Calculated properties

Compound	System	Theory	Remark	Result
hydroxylated α-cristobalite SiO2(101) with 4.9 single silanols per nm²	reaction O-Hf(MeCp)2(OMe)* → O-HfH(MeCp)2* + H2C=O (β-hydride elimination; following O-H* + Hf(MeCp)2Me(OMe) → O-Hf(MeCp)2(OMe)* + CH4; the grafted Hf is bonded to one O of the surface), 1.63 nm² cell	HSE06-D3(BJ)//r2SCAN+rVV10	not checked against measurements; a lower path may exist	activation barrier 2.76 eV; reverse barrier (from the adsorbed products) 0.48 eV
Si(111), with one H on each top Si atom	etch step (*Si)Si(OH)3 + H2O(g) → *SiH + Si(OH)4(g) (H2O breaking the last Si-Si back bond; once the site has reacted with 2 H2O), 1.15 nm² cell	r2SCAN+rVV10	this method missed its lab check on barriers	activation barrier (from the adsorbed state) 1.39 eV; transition-state energy (relative to the separated reactants) 0.87 eV
H-terminated Si0.5Ge0.5(001)-(2×1) at the in-plane lattice parameter of Si (−2.0% strain)	reaction Si2H6(g) + H* → SiH3* + SiH4(g) (exchange with a surface group; the molecule's Si atom gives one of its own H atoms to the leaving group, and takes the surface's) at a surface Si atom, 2.36 nm² cell	rev-vdW-DF2//r2SCAN+rVV10	not checked against measurements; one random arrangement of the alloy	activation barrier (from the adsorbed state) 1.74 eV; transition-state energy (relative to the separated reactants) 1.39 eV; reverse barrier (from the adsorbed products) 1.86 eV; overall barrier (largest rise from any state to a later one, desorption included) 1.74 eV
amorphous hydrogenated silicon with 10 at.% hydrogen content (simulated as H12Si108)	reaction Si-Si + H2 → Si-H + H-Si of one molecule with one Si-Si bond, at one 2.43 Å bond picked for a low product, with the attacked Si bonded to 4 Si, and the leaving Si to 4 Si at angles of 62°, 91° and 119° to the bond	rev-vdW-DF2 on r2SCAN+rVV10 geometries	barely checked against measurements; a learned potential made the glass; probably about 0.2 eV too low, to judge by coupled cluster on molecules; the highest of 2 saddles; a higher saddle may lie on the way	activation barrier (from the molecule's lowest state beside the bond) 1.02 eV
InF3(01-12)	ligand transfer F* + Hhfac → hfac* + HF, which hands hfac to a top In atom (originally bonded to 6 F), 1.17 nm² cell	rev-vdW-DF2//r2SCAN+rVV10	r2SCAN+rVV10 missed its lab check on barriers	activation barrier (from the adsorbed state) 0.53 eV; transition-state energy (relative to the separated reactants) -0.19 eV; reverse barrier (from the adsorbed products) 0.28 eV
MgCl2(10-14)	ligand transfer Cl* + Sn(acac)2 → acac* + SnCl(acac), which hands acac to a top Mg atom (originally bonded to 5 Cl), 1.56 nm² cell	ωB97M-V//r2SCAN+rVV10	r2SCAN+rVV10 missed its lab check on barriers; a lower path may exist	activation barrier (from the adsorbed state) 0.65 eV; transition-state energy (relative to the separated reactants) -1.17 eV; reverse barrier (from an intermediate) 0.40 eV; overall barrier (largest rise from any state to a later one, desorption included) 1.18 eV
β-phase Si3N4(0001) with surface group densities of 6.0 nm⁻² (NH2) and 6.0 nm⁻² (NH)	reaction N-H* + Hf(NMe2)4 → N-Hf(NMe2)3* + HNMe2 (first ligand exchange), 1.50 nm² cell	RPBE//r2SCAN+rVV10	r2SCAN+rVV10 missed its lab check on barriers	activation barrier (from the adsorbed state) 1.36 eV; transition-state energy (relative to the separated reactants) 1.95 eV; reverse barrier (from the adsorbed products) 0.39 eV; overall barrier (largest rise from any state to a later one, desorption included) 1.95 eV
otherwise H-covered Si(001)-2×1, with one C atom just under the site	reaction Ge2H6(g) → GeH3* + GeH3* (dissociative adsorption) at the two atoms of one dimer (bare Si and bare Si), 2.36 nm² cell	RPBE//r2SCAN+rVV10	r2SCAN+rVV10 missed its lab check on barriers; a lower path may exist	activation barrier (from the adsorbed state) 1.22 eV; transition-state energy (relative to the separated reactants) 1.27 eV; reverse barrier 3.02 eV; overall barrier (largest rise from any state to a later one) 1.27 eV
GaN(0001), with OH on three in four of the top Ga atoms and H2O on the rest	reaction O-H* + SiMe3(NMe2) → O-SiMe3* + HNMe2 (first ligand exchange), 1.05 nm² cell	rev-vdW-DF2//r2SCAN+rVV10	r2SCAN+rVV10 missed its lab check on barriers; a lower path may exist; the polar slab has an unscreened field	activation barrier (from the adsorbed state) 1.29 eV; transition-state energy (relative to the separated reactants) 0.69 eV; reverse barrier (from the adsorbed products) 1.42 eV; overall barrier (largest rise from any state to a later one, desorption included) 1.29 eV
TiN(100) (clean surface)	reaction C6H9* + H2 → hexyne + H* at a full inhibitor layer of 3-hexyne (bound by hexyne → C6H9* + ½ H2; 2.8 per nm²), 1.78 nm² cell	optB88-vdW//r2SCAN+rVV10	r2SCAN+rVV10 missed its lab check on layers' densities and losses	activation barrier (from the adsorbed state) 0.67 eV; transition-state energy (relative to the separated reactants) 0.50 eV; reaction energy (from the separated reactants to the adsorbed products) -0.01 eV; reaction energy (from the separated reactants to the separated products) 0.83 eV; desorption energy of the gaseous product 0.84 eV
bare GaAs(110) surface	reaction SiH4(g) → SiH3* + H* (dissociative adsorption; SiH3 goes to the As atom and H to the Ga atom) at two bonded surface atoms (bare Ga and bare As), 1.35 nm² cell	RPBE//r2SCAN+rVV10	r2SCAN+rVV10 missed its lab check on barriers; a lower path may exist	activation barrier (from the adsorbed state) 1.19 eV; transition-state energy (relative to the separated reactants) 1.33 eV; reverse barrier 1.29 eV; overall barrier (largest rise from any state to a later one) 1.33 eV
amorphous HfO2 with 6.7 F per nm²	reaction SiMe3(NMe2) → SiMe3* + NMe2* (SiMe3(NMe2) = (dimethylamino)trimethylsilane), 1.19 nm² cell	HSE06-D3(BJ)//r2SCAN+rVV10	r2SCAN+rVV10 missed its lab check on barriers; a lower path may exist; one patch of a glass that a learned potential made; the slab has a lower form	activation barrier (from the adsorbed state) 1.51 eV; transition-state energy (relative to the separated reactants) -0.16 eV
a-Al2SiO5	reaction Si-O + NH3 → Si-NH2 + H-O of one molecule with one Si-O bond, at one 1.57 Å bond picked for a low transition state, with the attacked Si bonded to 4 O, and the leaving O to 1 Si and 1 Al at an angle of 147° to the bond	r2SCAN on r2SCAN+rVV10 geometries	barely checked against measurements; a learned potential made the glass; other bonds change too; probably about 0.2 eV too low, to judge by coupled cluster on molecules; the search is unsure in glasses with a metal; includes the molecule's move from another atom, where it may react more easily; the attacked bond doesn't fully break	activation barrier (from the molecule's lowest state beside the bond) 1.48 eV
SrTiO3(001) (tetragonal phase, TiO2 termination, no adsorbates)	etch step CH3Cl(g) → CH3 (on 1 O) + Cl (on 1 Ti) (CH3Cl breaking its C-Cl bond), 1.21 nm² cell	HSE06-D3(BJ)//r2SCAN+rVV10	not checked against measurements	activation barrier (from the adsorbed state) 1.50 eV; transition-state energy (relative to the separated reactants) 0.79 eV; reverse barrier 2.38 eV
OH-terminated α-Al2O3(0001) with a bridging-OH coverage of 15.3 per nm²	reaction O-H* + O-Si(SiCl3)Cl2* → (O)2Si(SiCl3)Cl* + HCl (later ligand exchange; following O-H* + Si2Cl6 → O-Si(SiCl3)Cl2* + HCl; the grafted Si is bonded to one O and two OH of the surface; SiCl3 = trichlorosilyl), 1.37 nm² cell	RPBE//r2SCAN+rVV10	r2SCAN+rVV10 missed its lab check on barriers; a lower path may exist; other bonds change too; the products lie above the transition state; the saddle covers only part of the step	activation barrier 0.30 eV; overall barrier (largest rise from any state to a later one, desorption included) 0.37 eV
Al(111) surface, no adsorbates or surface termination groups	reaction RuCp2 → Ru(C5H5)* + C5H5* (dissociative adsorption), 1.10 nm² cell	RPBE//r2SCAN+rVV10	r2SCAN+rVV10 missed its lab check on barriers; a higher saddle may lie on the way	activation barrier (from the adsorbed state) 1.80 eV; transition-state energy (relative to the separated reactants) 1.97 eV; reverse barrier 1.93 eV; overall barrier (largest rise from any state to a later one) 1.97 eV
Si(001)-(2×1) with all other surface sites capped by H	reaction Ge2H6(g) → GeH3* + GeH3* (dissociative adsorption; GeH3 goes to the Si atom and GeH3 to the Sb atom) at the two atoms of one dimer (bare Si and bare Sb), 2.36 nm² cell	rev-vdW-DF2//r2SCAN+rVV10	r2SCAN+rVV10 missed its lab check on barriers; a lower path may exist; other bonds change too; the surface rearranged as it relaxed	activation barrier (from the start of the path) 0.49 eV; transition-state energy (relative to the separated reactants) 0.16 eV; reverse barrier 0.62 eV; overall barrier (largest rise from any state to a later one) 0.49 eV
clean (010) surface of orthorhombic NiSi (Pnma, b < a and b < c)	reaction Ru(tmm)(CO)3 → Ru(tmm)(CO)2* + CO* (with further changes of bonds; Ru(tmm)(CO)3 = tricarbonyl(trimethylenemethane)ruthenium), 1.13 nm² cell	r2SCAN+rVV10	this method missed its lab check on barriers; a lower, reacted state exists; the adsorbed molecule has a nearly broken bond; the slab has a lower form	activation barrier (from the adsorbed state) 0.51 eV
bare (0001) face of ruthenium	reaction Mo(NtBu)2(NMe2)2 → Mo(NtBu)2(NMe2)* + NMe2* (Mo(NtBu)2(NMe2)2 = bis(tert-butylimido)bis(dimethylamido)molybdenum), 1.57 nm² cell	optB88-vdW//r2SCAN+rVV10	r2SCAN+rVV10 missed its lab check on barriers; a higher saddle may lie on the way; the saddle covers only part of the step; the saddle may be that of another motion	activation barrier (from the adsorbed state) 0.00 eV; transition-state energy (relative to the separated reactants) -3.35 eV; largest barrier from a minimum on the path itself 0.11 eV
bare (110) face of tungsten	reaction PhNMe2 → C8H10N* + H* (by C-H scission; PhNMe2 = N,N-dimethylaniline), 1.13 nm² cell	RPBE//r2SCAN+rVV10	r2SCAN+rVV10 missed its lab check on barriers	activation barrier (from the adsorbed state) 0.91 eV; transition-state energy (relative to the separated reactants) -0.09 eV